{"formula": "BaHOBr(010)", "sg": "Pnma", "case": "6.5 Å thick", "xc": "DFT-LDA", "ionization energy [eV]": 5.98}
{"formula": "MgCdHgTe3", "sg": "Cm", "xc": "GGA-PBEsol", "hole mass (harmonic mean over directions) [m_e]": 0.175, "shear modulus (Hill average) [GPa]": 13.08, "Young's modulus (Hill average) [GPa]": 35.33, "Poisson's ratio (Hill average)": 0.351, "longitudinal speed of sound in a polycrystal [km/s]": 3.115}
{"formula": "Ba3Mg4La", "sg": "P4/mmm", "case": "(110) surface, 5.9 Å film", "xc": "HSEsol", "remark": "doubtful: it includes the strain energy of another functional's geometry", "surface energy [J/m2]": 0.53}
{"formula": "Hf2NbC3", "sg": "P-3m1", "case": "neutral Vac(C) (next to 3 Hf and 3 Nb), vs. pure elements, 24 atoms/cell", "xc": "LAK", "remark": "doubtful: it includes the strain energy of another functional's geometry", "defect formation energy [eV]": 1.22}
{"formula": "Ru3Ir8", "sg": "C2/m", "xc": "GGA-PBEsol", "mean distance from Ru to its 12 nearest neighbours [Å]": 2.694}
{"formula": "BeZn7Te8", "sg": "Amm2", "case": "In(Zn) (site 1 of 4), 1 out of 14", "xc": "MS-PBEl", "remark": "doubtful: it includes the strain energy of another functional's geometry", "substitution energy [eV]": 1.27}
{"formula": "La2Ir", "sg": "P-3m1", "xc": "vdW-DF", "density of states within about 0.2 eV of the Fermi level [states/eV per atom]": 0.909, "mean Fermi velocity [10⁵ m/s]": 3.870}
{"formula": "Ca4Ga2Al(0001)", "sg": "R-3m", "case": "16.7 Å thick", "xc": "r²SCAN", "density of states within about 0.2 eV of the Fermi level [states/eV per atom]": 0.474}
{"formula": "BiSO(100)", "sg": "I4/mmm", "case": "3.9 Å thick", "xc": "SOGGA", "electron affinity [eV]": 3.44}
{"formula": "LaPd7As2", "sg": "I4/mmm", "xc": "HSE", "density of states within about 0.2 eV of the Fermi level [states/eV per atom]": 0.351}
{"formula": "Ti6CSb2(101)", "sg": "Fm-3m", "case": "4.8 Å thick", "xc": "GGA-PBEsol", "surface energy [J/m2]": 1.56}
{"formula": "Mg3RhCu2", "sg": "P4/mmm", "xc": "GGA-PBEsol", "lowest optical phonon at the zone centre (negative if imaginary) [cm⁻¹]": 106.1}
{"formula": "Ba4O3", "sg": "P-43m", "case": "Ca(Ba), 1 out of 16", "xc": "GW (G₀W₀@r²SCAN)", "calculated widest gap near the Fermi level [eV]": 0.868, "calculated gap between filled and empty levels [eV]": 0.213}
{"formula": "NbCoAl", "sg": "Pnma", "xc": "r²SCAN+rVV10", "density of states within about 0.4 eV of the Fermi level [states/eV per atom]": 0.715}
{"formula": "SrMgPd", "sg": "Pnma", "xc": "PET-MAD-S 1.6 (machine-learned potential)", "volume [Å³/atom]": 25.0}
{"formula": "CrB-type SrGe(001)", "case": "6.2 Å thick", "xc": "r²SCAN+SOC", "work function [eV]": 2.97}
{"formula": "TaNiCu(11-20)", "sg": "P-6m2", "case": "6.2 Å thick", "xc": "PET-OMat-S (machine-learned potential)", "surface energy [J/m2]": 2.28}
{"formula": "BaVS3(110)", "sg": "C2221", "case": "17.2 Å thick", "xc": "HSE", "calculated band gap [eV]": 1.90}
{"formula": "LaScNi2Si2(11-20)", "sg": "P-3m1", "case": "4.1 Å thick", "xc": "GGA-PBEsol", "density of states within about 0.2 eV of the Fermi level [states/eV per atom]": 0.867}
{"formula": "Pd8SnAs2(100)", "sg": "P-1", "case": "4.5 Å thick", "xc": "r²SCAN", "density of states within about 0.2 eV of the Fermi level [states/eV per atom]": 0.369}
{"formula": "ScNbO4", "sg": "C2/c", "case": "(110) surface, 9.0 Å film", "xc": "r²SCAN+D3(BJ)", "ionization energy [eV]": 6.30}
{"formula": "Mo3N2(10-11)", "sg": "R-3m", "case": "4.9 Å thick", "xc": "r²SCAN+rVV10", "calculated band gap [eV]": 0.00}
{"formula": "12H-CdI2", "sg": "P-3m1", "case": "sheet, 1 layer", "xc": "HSE06+BSE", "binding energy of the lowest direct exciton [eV]": 1.141, "energy of the lowest bright exciton [eV]": 2.958}
{"formula": "In3AlP4(11-20)", "sg": "R-3m", "case": "9.5 Å thick", "xc": "HSE", "remark": "doubtful: it includes the strain energy of another functional's geometry", "surface energy [J/m2]": 0.52}
{"formula": "Au3Cu5", "sg": "Cmmm", "case": "Ag substituting for Cu (site 1 of 3), 1 in 20", "xc": "HSE", "density of states within about 0.4 eV of the Fermi level [states/eV per atom]": 0.214}
{"formula": "BaIn2Te4(100)", "sg": "P4/nbm", "case": "12.7 Å thick", "xc": "HSE", "ionization energy [eV]": 5.94}
{"formula": "A15 V3Sn", "case": "Ti(Sn), Ti doping level: 12.5%", "xc": "HSE", "density of states within about 0.4 eV of the Fermi level [states/eV per atom]": 0.828}
{"formula": "TaNbAgS4", "sg": "P3m1", "case": "two-dimensional crystal, layer count 2", "xc": "HSE06+D3(BJ)", "density of states within about 0.2 eV of the Fermi level [states/eV per atom]": 0.291}
{"formula": "Co6Pd", "sg": "R-3m", "xc": "GGA-PBEsol", "density of states within about 0.4 eV of the Fermi level [states/eV per atom]": 1.076, "spin polarisation near the Fermi level [%]": -62.22, "largest spin moment on one atom [μB]": 1.761}
{"formula": "GdFeSi", "sg": "P4/nmm", "case": "neutral Fe(i), calculated in a cell of 24 atoms", "xc": "PBEsol+DMFT", "largest lasting moment of a d shell in the paramagnet [μB]": 0.375, "largest instantaneous moment of a d shell [μB]": 1.745}
{"formula": "Pt2CuAl3", "sg": "P-4m2", "case": "Pd substituting for Pt, 1 in 8", "xc": "GGA-PBEsol", "density of states within about 0.4 eV of the Fermi level [states/eV per atom]": 0.393}
{"formula": "PdSnTe4", "sg": "P2/m", "xc": "GGA-PBEsol", "density of states within about 0.4 eV of the Fermi level [states/eV per atom]": 0.455}